DFT results

mBEEF predicts that a gallium-on-germanium substitution in Ba4 Ge1 P1 (No. 70) (1/4 substitution) has an average DOS within approximately ±0.4 eV of the Fermi level of 0.559 states/eV per atom.
HSE predicts that Ca3 La1 Sr2 Te6 (No. 12) has an average DOS within approximately ±0.4 eV of the Fermi level of 0.221 states/eV per atom.
r²SCAN gives Sb2 Sc3 Te1 (No. 15) an average DOS within approximately ±0.4 eV of the Fermi level of 0.442 states/eV per atom.
GGA-PBEsol gives In1 Np2 Pt2 (No. 127) (remark: not the ground state) an average DOS within approximately ±0.4 eV of the Fermi level of 2.725 states/eV per atom, a spin polarisation of the electronic states near the Fermi level of 77.17 % and a largest single-site spin moment (m_max) of 3.290 μB.
MS0 gives a neutral Ca-on-Sr antisite in SrCa2LaIr (P4/mmm) (30-atom cell) an average DOS within approximately ±0.4 eV of the Fermi level of 0.692 states/eV per atom.
r²SCAN gives a bismuth-on-germanium substitution in Ge1 Ti3 (No. 139) (1/9 substitution) an average DOS within approximately ±0.4 eV of the Fermi level of 1.036 states/eV per atom.
r²SCAN gives Au1 Bi1 Ni3 Sn2 (No. 1) an average DOS within approximately ±0.4 eV of the Fermi level of 0.490 states/eV per atom.
HSE03 predicts that HfNi2Si2 (I4/mmm) has an average DOS within approximately ±0.4 eV of the Fermi level of 0.391 states/eV per atom.
HSE gives a neutral lanthanum-on-gold antisite in Au1 Ga2 La1 (No. 166) (simulation box of 32 atoms) an average DOS within approximately ±0.4 eV of the Fermi level of 0.364 states/eV per atom.
HSE gives an aluminum-on-cobalt substitution (site 3 of 4) in Co4 Fe6 Ni1 Pt1 (No. 99) (doped with 25% aluminum) an average DOS within approximately ±0.4 eV of the Fermi level of 0.301 states/eV per atom, a spin polarisation of the electronic states near the Fermi level of -29.67 %, a total spin moment m_s of the cell of 25.93 μB and a largest single-site spin moment (m_max) of 3.527 μB.
r²SCAN predicts that Al3 Cu2 Y1 (No. 191) has an average DOS within approximately ±0.4 eV of the Fermi level of 0.251 states/eV per atom.
r²SCAN predicts that a neutral vacancy on the nickel sublattice in In1 Ni1 Ti1 Zn1 (No. 216) (simulation box of 32 atoms) has an average DOS within approximately ±0.4 eV of the Fermi level of 0.516 states/eV per atom.